DFT results

GeAsSe (Pnna), platinum interstitial (Pt_{i}) by r2SCAN+rVV10 (remark: this charge state isn't settled) => shortest Pt–As bond length, q = +4 2.39 angstrom, shortest Pt–As bond length, q = +2 2.39 angstrom, shortest Pt–As bond length, q = +1 2.38 angstrom, shortest Pt–As bond length, q = 0 2.34 angstrom, shortest Pt–As bond length, q = -2 2.36 angstrom, shortest Pt–Ge bond length, q = -4 2.40 angstrom